First-principles data

r²SCAN gives neutral interstitial oxygen (O_i) in GaIrO4 (I41md, no. 109) (24-atom supercell) an average DOS within approximately ±0.4 eV of the Fermi level of 0.420 states/eV per atom.

GGA-PBEsol predicts that the neutral molybdenum vacancy (V_Mo) in MoW3 (C2/m, no. 12) (32-atom supercell) has an average DOS within approximately ±0.4 eV of the Fermi level of 0.525 states/eV per atom.

HSE gives Sn2Cu2AsP2Sb (C2, no. 5) an average DOS within approximately ±0.4 eV of the Fermi level of 0.345 states/eV per atom.

HSE06+D3(BJ) predicts that the neutral selenium vacancy (V_Se) (next to 3 Mo) in Mo3NbS4Se4 (P-6m2, no. 187) (36-atom supercell) has an average DOS within approximately ±0.4 eV of the Fermi level of 0.193 states/eV per atom.

HSE predicts that HfZr3CN3 (P4mm) has an average DOS within approximately ±0.4 eV of the Fermi level of 0.249 states/eV per atom.

HSE predicts that Cu6PtNiCo2 (Pm, no. 6) (remark: doubtful: the cell isn't fully relaxed) has an average DOS within approximately ±0.4 eV of the Fermi level of 0.268 states/eV per atom, a spin polarisation in the vicinity of the Fermi level of -16.52 %, a maximum local spin moment of 2.311 μB and an alloy formation enthalpy from the R3m parent compounds CoNiCu3 and CoPtCu3 of -21.86 meV/atom.

MS-PBEl gives a substitutional nickel impurity at the aluminum site (Ni_Al) (next to 6 Al and 6 Zn) in Al3Zn2 (P-3m1, no. 164) (1 in every 21 substituted) an average DOS within approximately ±0.4 eV of the Fermi level of 0.394 states/eV per atom.

r²SCAN+SOC gives a neutral Pt interstitial in CaLa2Pt2 (P4/mbm) (30-atom cell) an average DOS within approximately ±0.4 eV of the Fermi level of 0.717 states/eV per atom.

r²SCAN predicts that a sheet of AgP2F12 (remark: doubtful: the average over energy may be far from the value at the Fermi level itself, and can even change the other way) has an average DOS within approximately ±0.4 eV of the Fermi level of 0.192 states/eV per atom.

HSE03 predicts that the neutral platinum vacancy (V_Pt) in PtRhCa6 (P-31c, no. 163) (32-atom supercell) has an average DOS within approximately ±0.4 eV of the Fermi level of 0.530 states/eV per atom.

TASK predicts that PdAgTl2Cl6 (I4/m) has an average DOS within approximately ±0.4 eV of the Fermi level of 0.234 states/eV per atom.

GGA-PBEsol predicts that Bi substituting for Y (next to 5 P and 1 Se) in Y4P3Se (I4/mmm) (1 in 16) has an average DOS within approximately ±0.4 eV of the Fermi level of 0.213 states/eV per atom.

r²SCAN predicts that AlAu3Ni4 (Fmmm, no. 69) (remark: doubtful: the average over energy may be far from the value at the Fermi level itself, and can even change the other way) has an average DOS within approximately ±0.4 eV of the Fermi level of 0.801 states/eV per atom.

r²SCAN predicts that AlCa2O4 (I4/mmm, no. 139) has an average DOS within approximately ±0.4 eV of the Fermi level of 0.720 states/eV per atom.

GGA-PBEsol gives SnIn3Au4Sb4 (Cm, no. 8) an average DOS within approximately ±0.4 eV of the Fermi level of 0.387 states/eV per atom.

r²SCAN+SOC predicts that a neutral Pt vacancy in TaRu2Pt (P4/mmm) (32-atom cell) has an average DOS within approximately ±0.4 eV of the Fermi level of 0.757 states/eV per atom.

GGA-PBEsol gives a substitutional germanium impurity at the antimony site (Ge_Sb) (next to 4 In and 2 Sb) in Ga3In2Sb5 (F222, no. 22) (1 in every 15 substituted) an average DOS within approximately ±0.4 eV of the Fermi level of 0.402 states/eV per atom.

AM05 gives neutral hydrogen in an interstitial position (H_i) in AlIn2Hf9 (P4/mmm, no. 123) (24-atom supercell) an average DOS within approximately ±0.4 eV of the Fermi level of 0.790 states/eV per atom.

r²SCAN predicts that VInMgO4 (Imma, no. 74) has an average DOS within approximately ±0.4 eV of the Fermi level of 0.140 states/eV per atom, a spin polarisation in the vicinity of the Fermi level of 100 % and a maximum local spin moment of 1.859 μB.

HSEsol gives the neutral aluminum vacancy (V_Al) in AlPdMg5 (P4/mmm, no. 123) (56-atom supercell) an average DOS within approximately ±0.4 eV of the Fermi level of 0.304 states/eV per atom.

GGA-PBEsol predicts that a neutral Ir vacancy in Ru4Ir4Co (I4/mmm) (27-atom cell) has an average DOS within approximately ±0.4 eV of the Fermi level of 1.054 states/eV per atom, a spin polarisation in the vicinity of the Fermi level of -3.34 %, a net spin magnetization integrated over the cell of 1.621 μB and a maximum local spin moment of 0.907 μB.

GGA-PBEsol predicts that a substitutional zirconium impurity at the vanadium site (Zr_V) in A15 PtV3 (Pm-3n, no. 223) (1 in every 24 substituted) has an average DOS within approximately ±0.4 eV of the Fermi level of 1.204 states/eV per atom.

r²SCAN gives Fe5HfB2 (Immm, no. 71) an average DOS within approximately ±0.4 eV of the Fermi level of 0.381 states/eV per atom, a spin polarisation in the vicinity of the Fermi level of -3.42 % and a maximum local spin moment of 2.439 μB.

r²SCAN+rVV10 gives Pt3SnZrSe10 (P3m1, no. 156) an average DOS within approximately ±0.4 eV of the Fermi level of 0.137 states/eV per atom.